harmonic transition-state theory on optB88-vdW//rev-vdW-DF2 run on the reaction Ir(acac)3* → Ir(CH3C(O)CC(CH3)O)(acac)2* + H* on Ir(111) precovered with 11.2 Al per nm², 1.61 nm² cell, acac: acetylacetonate (remark: the same calculation in rev-vdW-DF2 missed its lab check on clean surfaces' barriers; the surface itself rearranges; the layer rearranges into a higher form than its reference, and a lower one may exist; the search may have missed a lower arrangement of the layer; may be too fast, as any rise to the separated fragments isn't counted) finished: log10(kf/s⁻¹) at 200 °C = 0.7, log10(kf/s⁻¹) at 300 °C = 2.9, log10(kf/s⁻¹) at 400 °C = 4.4, log10 of the reactive sticking coefficient at 300 °C = 0.0
rev-vdW-DF2 run on H-terminated Si(110) (apart from the reaction site), band of the Si-Si stretch of SiH3 bonded to Si (mixed with the motion of the slab's own bonds; one mode per cell) at the reacting site after the step SiH3CH3(g) → SiH3* + CH3* (at two bonded surface atoms (bare Si and bare Si)), 1.3 nm² surface cell (remark: the product may have lower forms; less sure, as it couples to atoms that were held) finished: wave number (harmonic) = 438 cm⁻¹
LAK on r²SCAN geometries run on amorphous oxide of In and Zn in the atomic ratio 1:3, Zn atom (neighbours O at 1.95, 1.95, 2.01 and 2.04 Å; nearest metal Zn at 2.78 Å; 2.17 Å from the defect) at interstitial H (charge +1; as a hydroxyl; nearest metals Zn at 2.2 Å, Zn at 2.3 Å, Zn at 2.5 Å, Zn at 2.7 Å and Zn at 2.7 Å) (remark: such values missed their lab check; a learned potential made the glass; the sign means little, as η is near 1) finished: ⁶⁷Zn NMR quadrupolar coupling parameter C_Q = 10.8 MHz, asymmetry ηQ of the quadrupole coupling tensor = 0.96
DFT-r2SCAN run on amorphous oxide of In and Ga in the atomic ratio 1:2, O atom (bonded to 1 In and 2 Ga; 3.56 Å from the defect) at an O vacancy holding one H (charge +1; as H on metal; the missing O was bonded to 3 Ga; nearest metals Ga at 1.9 Å, Ga at 1.9 Å, Ga at 2.6 Å, In at 3.2 Å and Ga at 3.3 Å) (remark: not checked against measurements; a learned potential made the glass; without the cell's charged background, about 0.2 eV higher per unit of positive charge; with the core hole its sign may differ) finished: O 1s BE shift (initial state only) vs. mean O BE of the defect-free film = 0.22 eV, O 1s binding energy shift in the initial-state approximation, relative to the same atom without the defect = -0.08 eV
PBEsol on HSE06 geometries run on alpha-alumina [R-3c], Ga_Al–Ga_Al, charge +1, spin 1/2, about C1 symmetry, nucleus: Al with 6 O at 1.85 to 1.97 Å, 3.31 Å from the atom with the most spin (remark: the sign means little, as η is near 1) finished: ²⁷Al quadrupolar coupling constant = 1.72 MHz
ωB97X-D3(BJ) run on gas-phase reaction AlH(CH3)2 + HBr → AlH(CH3)Br + CH4 finished: bond length r(Al–C) (reactant 1, reacting bond) = 1.95 Å, Mayer bond order of the reacting Al-C bond in the first reactant = 1.06, Hirshfeld partial charge on the Al atom of the first reactant = 0.55 e, length of the reacting H–Br bond in the second reactant = 1.42 Å, H–Br Mayer bond order in the second reactant (reacting bond) = 0.99
DFT-HSE06 run on aluminum nitride, Cr_Al, charge 0, spin 3/2, about Cs symmetry, nucleus: Al with 4 N at 1.89 to 1.90 Å, 3.11 Å from the atom with the most spin, mean of 2 alike (remark: the isotropic part lacks core polarization) finished: ²⁷Al isotropic hyperfine coupling constant = 6.00 MHz, b(²⁷Al) = (A∥ − A_iso)/2 = 0.76 MHz
DFT-r2SCAN run on additional N atom in a-Ru80P20, in one cell, at the highest saddle of the easiest endless path, with nearby atoms Ru 1.87, Ru 1.89, Ru 1.95, Ru 2.00 Å away (remark: a learned potential made the glass) finished: Bader effective charge of N = -0.97 e, approximate partial molar volume of nitrogen (per atom) = 10.8 Å^3, greatest distance moved by a host atom (one of the ruthenium atoms) = 0.53 Å
optB86b-vdW run on parallel bilayer of GaSe-type GaTe in AbbA BccB stacking, stacking listed bottom to top, anions in uppercase (remark: not checked against measurements) finished: VBM energy with the top-side vacuum level set to zero = -5.081 eV, conduction band edge Ec relative to the vacuum level on the upper side = -4.174 eV
ωB97M-V//ωB97X-D3(BJ) run on gas-phase dissociation BMe2Ph⁻ → BMePh⁻ + CH3 (remark: not checked against measurements; a ground state's spin is unsure; more diffuse functions might bind the anion more) finished: dissociation energy at 0 K = 4.06 eV
DFT-r2SCAN run on C on N's site with added H near the interface of pseudomorphic Al0.25Ga0.75N on GaN(0001), Ga-face GaN(0001)/Al0.25Ga0.75N, interface no. 1, 4.2 Å on the GaN side (remark: one site in one model; the passivant doesn't stay bonded at the defect; not checked against measurements) finished: binding energy with respect to atomic H (positive = exothermic binding), q = +1 → +1 = 2.63 eV
HSE06-D3//r²SCAN+rVV10 run on pyridine adsorbed on GaN(0001), with three Cl for every four top Ga atoms, molecularly adsorbed at 0.95 per nm² (remark: not checked against measurements; the slab has an unscreened polarization field) finished: adsorption energy (negative if bound) = -0.46 eV